At the DFT (r2SCAN) level, I substituting for Se in MgCu2SnSe4 (space group P-42m) (1 in 16) (remark: doubtful: the average over energy may be far from the value at the Fermi level itself, and can even change the other way) shows an average DOS within approximately ±0.4 eV of the Fermi level of 0.117 states/eV per atom. At the DFT (r2SCAN) level, substitutional Sn on the Nb site (Sn_Nb) in A15 Nb3Si (1-in-24 replacement) shows an average DOS within approximately ±0.4 eV of the Fermi level of 0.789 states/eV per atom. At the BEEF-vdW level, Fe3LaCaSrO9 (space group No. 156) shows an average DOS within approximately ±0.4 eV of the Fermi level of 0.346 states/eV per atom, a spin polarization near EF of -47.04 % and a largest local magnetic moment (spin contribution) of 2.868 Bohr magnetons. According to rSCAN, substitutional H on the O site (H_O) (next to 2 Nb and 1 V) in NbVO4 (space group No. 113) (dopant: H, 12.5%) has an average DOS within approximately ±0.4 eV of the Fermi level of 0.246 states/eV per atom, a spin polarization near EF of 96.71 %, a net magnetic moment of the simulation cell (spin only) of 5 Bohr magnetons and a largest local magnetic moment (spin contribution) of 2.121 Bohr magnetons. According to hybrid DFT (HSE06), InPdZr6 (space group No. 200) has an average DOS within approximately ±0.4 eV of the Fermi level of 0.794 states/eV per atom. At the DFT (r2SCAN) level, a neutral N vacancy (Vac_N) (next to 2 Ti and 4 Zr) in VTi2Zr2N5 (space group No. 107) (calculated in a cell of 50 atoms) shows an average DOS within approximately ±0.4 eV of the Fermi level of 0.439 states/eV per atom. At the r2SCAN+D3(BJ)-ATM level, Mg4Zn3 (space group P6/mmm) shows an average DOS within approximately ±0.4 eV of the Fermi level of 0.287 states/eV per atom. At the hybrid DFT (HSE06) level, a neutral Ni vacancy (site 2 of 3) in Co5Ni3Si4 (space group Pm) (24-atom cell) shows an average DOS within approximately ±0.4 eV of the Fermi level of 0.382 states/eV per atom. According to DFT (r2SCAN), AgCu4In (space group F-43m) has an average DOS within approximately ±0.4 eV of the Fermi level of 0.335 states/eV per atom. According to LDA (VWN), Sc6O3N2 (space group C2/m) has an average DOS within approximately ±0.4 eV of the Fermi level of 0.364 states/eV per atom. According to optB88-vdW, a neutral N vacancy (V_N) (site 5 of 5) in W4Ta2CN5 (space group No. 156) (calculated in a cell of 48 atoms) has an average DOS within approximately ±0.4 eV of the Fermi level of 0.391 states/eV per atom. At the DFT (r2SCAN) level, a neutral Sc-on-Mg antisite (Sc_Mg) in Pd6ScMg (space group No. 123) (calculated in a cell of 32 atoms) shows an average DOS within approximately ±0.4 eV of the Fermi level of 0.736 states/eV per atom. According to rev-vdW-DF2, substitutional I on the Te site (I_Te) (site 2 of 4) in ordered Hf0.5Ti0.5Te2 (space group No. 164) (1-in-24 replacement) has an average DOS within approximately ±0.4 eV of the Fermi level of 0.488 states/eV per atom. According to DFT-PBEsol, AlPt4Sr2Ge3 (space group No. 115) has an average DOS within approximately ±0.4 eV of the Fermi level of 0.546 states/eV per atom. At the DFT-PBEsol level, Ga2ScYLa (space group No. 22) shows an average DOS within approximately ±0.4 eV of the Fermi level of 1.036 states/eV per atom and a LaSc2Ga2–LaY2Ga2 mixing energy (I4/mmm endmembers as reference) of 10.35 meV per atom. At the DFT-PBEsol level, a neutral In vacancy (V_In) (10-fold site) in In3Ag (space group No. 221) (calculated in a cell of 24 atoms) (remark: doubtful) shows an average DOS within approximately ±0.4 eV of the Fermi level of 0.390 states/eV per atom.